Simulation summary

| Compound | Space group | Functional | Result |
|---|---|---|---|
| TiW3S6Te2 | P3m1 | rVV10 | electronic DOS in a window of about ±0.4 eV centered on the Fermi energy 0.194 states/eV per atom; modulus of rigidity (Hill average) 29.59 GPa; aggregate Young's modulus Y (VRH) 74.56 GPa; stiffness matrix element C11 177.2 GPa; stiffness matrix element C12 43.42 GPa; stiffness matrix element C13 13.09 GPa |
| ordered Mg2.5Cd0.5Zn2Sn | I4/mmm | r²SCAN | electronic DOS in a window of about ±0.4 eV centered on the Fermi energy 0.347 states/eV per atom; highest zone-center phonon frequency of the computed cell 255.9 cm-1 |
| In4BiSb3 | I4mm | LDA | electronic DOS in a window of about ±0.4 eV centered on the Fermi energy 0.346 states/eV per atom; enthalpy of mixing ΔH_mix from the P4/nmm end members InBi and InSb 2.405 meV atom⁻¹ |
| scandium monogermanide | P2_1/m | GGA-PBEsol | electronic DOS in a window of about ±0.4 eV centered on the Fermi energy 0.513 states/eV per atom; highest zone-center phonon frequency of the computed cell 268.3 cm-1 |